Calculated properties

Q: What does r2SCAN give for the (111) surface plane of Ca2Rh6B [Fm-3m, No. 225] (t_film = 9.3 Å)?
A: The surface energy γ is 1.59 J/m2.